Formula & Symmetry & Case & Functional & Result \\
\hline
melilite-type Ba$_{2}$MgGe$_{2}$O$_{7}$ & - & - & hybrid DFT (HSE06) & electronic permittivity 2.87; refractive index 1.69; birefringence 0.038; reflectance below the gap 0.066; electronic polarisability 17.9 Å³ per formula unit \\
orthorhombic C2 Ca6 Co1 N7 & P2$_{1}$2$_{1}$2, No. 18 & - & r2SCAN and PBEsol+U & elastic constant (C11) 133 GPa; elastic constant (C12) 48.7 GPa; elastic constant (C13) 40.9 GPa; elastic constant (C22) 76.0 GPa; elastic constant (C23) 27.6 GPa; elastic constant (C33) 133 GPa \\
monoclinic B2 Li2 Se5 & C2/c, No. 15 & - & DFT (r2SCAN) & static dielectric constant 9.4 \\
rhombohedral C4 Ni3 O12 Sr1 & R32, No. 155 & temperature: 600 K & r2SCAN+U & frequency below which heat is carried (50%) 86 cm-1; frequency below which heat is carried (90%) 218 cm-1 \\